First-principles data

Within r2SCAN, the (10-11) surface plane of TaTiC2 [R-3m] (a half layer of Ti termination above C) is found to have a Ti surface-atom displacement along the outward normal, referenced to the slab center of -0.20 angstrom.
The point defect Mg(Y) in Y2C3N6 [C2/m] (in equilibrium with the phases into which the crystal would decompose) was studied in r²SCAN with HSE06 band edges (remark: further charges may be stable), where its defect formation energy E^f for a mid-gap Fermi level equals 2.04 eV.
Within r²SCAN with HSE06 band edges, the point defect Mg(La) in pyrochlore-type Zr2La2O7 (in the growth that favours it most) (remark: further charges may be stable) is found to have a defect formation energy E^f for a mid-gap Fermi level of 0.51 eV.
A dilute B solute on Si's site in CoNi3Si4 [P21/m] was studied in r2SCAN (remark: with a chemical potential of -0.31 eV for the replaced atom), where its enthalpy of solution from the pure element equals 1.02 eV.
The Cl(O)–Sc(Zr) center in monoclinic ZrO2 [P21/c] was studied in HSE06 (remark: the host may rearrange around Cl_O–Sc_Zr(+4); the host may rearrange around Cl_O(+3); the host may rearrange around Sc_Zr(+1)), where its complex binding energy (Fermi level at the host's own trapped hole's level, positive = bound) equals 1.02 eV.
Within HSE06, the (110) surface plane of WCaBa2O6 [I4/m] (a half layer of Ba termination above O, from the bulk band edges) is found to have an EA of 0.6 eV.
Within r2SCAN, the neutral point defect V(F) in ZnSrPF [P4/nmm] (F-rich) is found to have a defect formation energy of 6.5 eV.
Within HSE06, TlOBr [Pmmn] is found to have a calculated monolayer bandgap Eg of 2.06 eV.
The point defect Pt(Al) in wurtzite AlN was studied in HSE06, where its PL FWHM (300 K, hole capture, initial charge -1) equals 0.53 eV.
Within r2SCAN, a random substitutional alloy of Ti2Al0.75In0.25C [P63/mmc] is found to have an E_f of -0.8 eV atom⁻¹.
Within r2SCAN, the (10-1) surface plane of monoclinic AgSCN (a half layer of Ag2N2 termination above C) is found to have an Ag surface-atom displacement along the outward normal, referenced to the slab center of -0.42 angstrom and a N surface-atom displacement along the outward normal, referenced to the slab center of -0.01 angstrom.
Within r²SCAN with HSE06 band edges, the point defect Sr(i) in Y2SrO4 [Cmcm] (remark: further charges may be stable) is found to have a (+1/+2) CTL above the VBM of 4.58 eV, a (+1/+2) CTL below the CBM of 0.12 eV, a (0/+1) CTL above the VBM of 4.67 eV and a (0/+1) CTL below the CBM of 0.03 eV.
Within r²SCAN with HSE06 band edges, the point defect La(Ba) in BaMoO6Se [P21/c] (remark: further charges may be stable) is found to have a (0/+1) CTL above the VBM of 3.33 eV and a (0/+1) CTL below the CBM of 1.10 eV.
Cd vacancy in CdInPSe [R3m] (in the growth that favours it most) was studied in r²SCAN+rVV10 with HSE06 band edges (remark: further charges may be stable), where its formation energy at the VBM for charge state +2 equals 2.45 eV, its formation energy at the VBM for charge state +1 equals 2.53 eV, its formation energy at the VBM for charge state 0 equals 2.66 eV, its formation energy at the VBM for charge state -1 equals 2.66 eV and its formation energy at the VBM for charge state -2 equals 3.60 eV.
The point defect Mg(Ga) in AlGaP2 [P-4m2] (in the growth that favours it most) was studied in r²SCAN with HSE06 band edges, where its formation energy at the VBM for charge state +1 equals 2.35 eV, its formation energy at the VBM for charge state 0 equals 1.62 eV and its formation energy at the VBM for charge state -1 equals 1.69 eV.
The (10-11) surface plane of MgMnC2O6 [R-3] (a half layer of MgO2 termination above CO, from the bulk band edges) was studied in r²SCAN+U, where its EA equals 1.6 eV.
The (10-1) surface plane of CrFeY2O6 [P21/c] (2 O termination above O) was studied in r²SCAN+U, where its sphere-integrated magnetisation of the outermost chromium atoms equals 2.25 μB and its sphere-integrated magnetisation of the outermost iron atoms equals 3.80 μB.
Within HSE06, the (010) surface of C8H7NdO9 [P-1] (ending in Nd over HO3, from the bulk band edges) (remark: 4f levels left out) is found to have an EA of 0.8 eV.
The (1-10) surface plane of Ag2AsPSe4 [P1] (Ag termination above Se, from the bulk band edges) was studied in HSE06, where its EA equals 3.8 eV.
The (101) surface plane of Al2GeTe [I-42d] (a half layer of Te termination above Al) was studied in r²SCAN+rVV10, where its mean specific surface energy equals 0.95 J/m^2 and its mean surface stress (fxx + fyy)/2 (tension positive) equals 0.4 N/m.
The (01-12) surface of Mg2ScCr3S8 [R-3m] (ending in half a plane of Mg over S, from the bulk band edges) was studied in HSE06, where its EA equals 3.9 eV.
Within r²SCAN+rVV10, a self-trapped hole (STH) in AgBaSb [P63/mmc] (remark: no self-trapped carrier was found) is found to have a self-trapping energy EST of 0.00 eV.
The point defect F(Se) in CuYOSe [P4/nmm] (in the growth that favours it most) was studied in r²SCAN with HSE06 band edges (remark: further charges may be stable), where its defect formation energy E^f for a mid-gap Fermi level equals 2.45 eV.
Within r2SCAN, the (100) surface plane of PtZrSi [Pnma] (Zr termination above Pt) is found to have a mean tensile surface stress (τ11 + τ22)/2 of -0.2 N/m.